Computed values

| formula | space group | case | functional | remark | result |
|---|---|---|---|---|---|
| intermetallic SrMg2Ag4 | I4/mmm | - | DFT (r2SCAN) | - | ρ 6.33 g/cm3; formation energy ΔEcp relative to the most competing phases 17 meV atom⁻¹; atomisation energy per atom 2.61 eV/atom; N(EF) 0.38 per eV per atom |
| cubic boron monoarsenide | - | gap: HSE06, wavelength: 589, thickness: 500 | r2SCAN with independent particles and HSE06's gap, where absorption reaches 1 per μm | by direct transitions alone, 2.28 eV above the indirect gap | photon energy at α = 1 × 10⁴ cm⁻¹ 4.11 eV |